Simulation summary

Formula; System; Method; Remark; Infrared intensity per cell for polarization perpendicular to the surface [km/mol]
hydroxylated (101) face of α-cristobalite SiO2 with 4.9 OH nm⁻² present as single silanols; "band of the C-O stretch of CO bonded to Mo (the lower in wavenumber of 2 such; 4 modes per cell) at the reacting site after the step Mo(CO)6 → Mo(CO)5* + CO, cell area 1.6 nm²"; GGA-PBEsol; "not checked against measurements; the product may have lower forms"; 730
otherwise H-terminated Si(110); "band of the torsion of SiH bonded to Ge (mixed with the bend of H bonded to two Si; one mode per cell) at the reacting site after the step SiH3* → SiH* + H2(g) (at two bonded surface atoms (Ge-SiH3 and Ge-H)), cell area 1.3 nm²"; rev-vdW-DF2; "not checked against measurements; the product may have lower forms"; 2.3
clean monoclinic HfO2(-111) surface; "band of the antisymmetric deformation of CH3 bonded to N (the lower in wavenumber of 2 such; 2 modes per cell) at the reacting site after the step SiMe3(NMe2) → SiMe3* + NMe2*, cell area 1.3 nm²"; r²SCAN+rVV10; "not checked against measurements; the product may have lower forms"; 3.9
hydroxylated α-Al2O3(0001) (15.3 bridging OH/nm²); "band of the bend of CH bonded to two C (the 6th highest in wavenumber of 7 such; one mode per cell) at the reacting site after the step O-H* + Hf(MeCp)2Me(OMe) → O-Hf(MeCp)2(OMe)* + CH4, cell area 1.4 nm²"; r²SCAN+rVV10; "not checked against measurements; the product may have lower forms"; 0.1
otherwise H-terminated Ge(110); "band of the rock of CH3 bonded to Si (mixed with the wag of SiH2 bonded to C and Ge; 2 modes per cell) at the reacting site after the step SiH3CH3(g) → SiH2CH3* + H* (at two bonded surface atoms (bare Ge and bare Ge)), cell area 1.4 nm²"; GGA-PBEsol; "not checked against measurements; the product may have lower forms"; 86
β-Si3N4(0001) (NH2: 6.0 nm⁻², NH: 6.0 nm⁻²); band of the scissor of NH2 bonded to Si (4 modes per cell) at the reacting site before the step N-H* + SiMe3(NMe2) → N-SiMe2(NMe2)* + CH4, cell area 1.5 nm²; r²SCAN+rVV10; not checked against measurements; 120
AlN(10-10) with NH2 and H coadsorbed one per site on all first-layer Al and N atoms respectively; "band of the torsion of CH3 bonded to N (mixed with the torsion of CH3 bonded to C; one mode per cell) at the reacting site after the step N-H* + Hf(NEtMe)4 → N-Hf(NEtMe)3* + HNEtMe, cell area 0.9 nm²"; GGA-PBEsol; "not checked against measurements; the product may have lower forms; less sure, as it couples to atoms that were held"; 0.4